Simulation summary

According to r2SCAN, the Al3 Ir1 Mg2(20-21) surface [P6_3/mmc] has a surface energy of 1.3 J/m².